Compound  Case  Method  Remark  Result
amorphous WO3 with 4.1 OH per nm² (a model of tungsten's native oxide), carrying the product of O-H* + Mo(cht)(CO)3 → O-Mo(CO)3(cht·H)*  reaction Mo(CO)3(cht·H)* + H2 → MoH(CO)3(cht·H)* + H* (with that H on an atom that held the fragment), 1.46 nm² cell  r²SCAN+rVV10  a product has no bond to the surface, and might desorb; one patch of a glass that a learned potential made; other bonds change too; the precursor's own reaction is doubtful  interatomic distance across the newly formed H–O bond in the relaxed product 0.98 Å; interatomic distance across the newly formed Mo–H bond in the relaxed product 1.75 Å
methylated amorphous SiO2 (a model of SiOCH), with 2.8 Si-CH3 and 1.4 OH per nm², carrying the product of O-H* + MoCp2H2 → O-MoH2(C5H5)* + CpH  reaction MoH2(C5H5)* + H2 → MoH3(C5H5)* + H* (with that H on an atom that held the fragment), 1.45 nm² cell  r²SCAN+rVV10  one patch of a glass that a learned potential made; the slab may have a lower form  interatomic distance across the newly formed H–O bond in the relaxed product 0.96 Å; interatomic distance across the newly formed Mo–H bond in the relaxed product 1.75 Å
amorphous HfO2 (6.7 OH/nm²) after the reaction O-H* + Ru(PhEt)(Et-chd) → O-Ru(PhEt)(Et-chd·H)*  reaction Ru(PhEt)(Et-chd·H)* + H2 → RuH(PhEt)(Et-chd·H)* + H* (with that H on an atom that held the fragment), 1.19 nm² cell  r²SCAN+rVV10  one patch of a glass that a learned potential made; the precursor's own reaction is doubtful  interatomic distance across the newly formed H–O bond in the relaxed product 0.99 Å; interatomic distance across the newly formed Ru–H bond in the relaxed product 1.63 Å
disordered RuO2 layer on Ru(0001), with 3.8 OH per nm² (a model of ruthenium's native oxide), carrying the product of O-H* + MoO2Br2 → O-MoO2Br* + HBr  reaction MoO2Br* + H2 → MoHOBr(OH)*, 1.57 nm² cell  r²SCAN+rVV10  one patch of a glass that a learned potential made  interatomic distance across the newly formed H–O bond in the relaxed product 0.97 Å; interatomic distance across the newly formed Mo–H bond in the relaxed product 1.73 Å